DFT results

r2SCAN+rVV10 gives the etch step (*Si)Si(OH)3 + H2O2(g) → *Si(OH) + Si(OH)4(g) (H2O2 breaking the last Si-Si back bond; once the site has reacted with 2 H2O) on H-terminated Si(110) (one H per surface Si atom) (simulation cell of 1.25 nm²) (remark: this method missed its lab check on barriers; a lower path may exist; may include the relief of strain in an etched pit) a reverse activation energy relative to the adsorbed products of 7.81 eV.
rev-vdW-DF2//r2SCAN+rVV10 predicts that the reaction O-SiH(NMe2)2* + NH3 → O-SiH(NH2)(NMe2)* + HNMe2 (co-reactant's ligand exchange; following O-H* + SiH(NMe2)3 → O-SiH(NMe2)2* + HNMe2; the grafted Si is bonded to one O of the surface) on alpha-cristobalite SiO$_2$ (101) surface, single silanol coverage 4.9 /nm² (A = 1.63 nm² per surface cell) (remark: r2SCAN+rVV10 missed its lab check on barriers; a higher saddle may lie on the way; the saddle covers only a later part of the step; the saddle covers only part of the step; the saddle may be that of another motion) has a reverse activation energy from the adsorbed products of 0.54 eV.
r2SCAN+rVV10 gives the etch step (*N)2(*NH)Hf(NH2) + HF(g) → (*N)2(*NH)HfF + NH3(g) (HF replacing NH2; Hf in place of the reacting Si atom; the site also has a dative bond to *NH) on β-Si$_3$N$_4$(0001) (NH$_2$: 6.0 nm⁻², NH: 6.0 nm⁻²) (simulation cell of 1.50 nm²) (remark: this method missed its lab check on barriers; a higher saddle may lie on the way; the saddle covers only a later part of the step; the saddle covers only part of the step; the saddle may be that of another motion) a reverse activation energy relative to the adsorbed products of 0.19 eV.